With MACE-MPA-0 (machine-learned potential), we obtain for monoclinic FeNiB2 in #8 a formation energy from the elements of -0.3 eV per atom.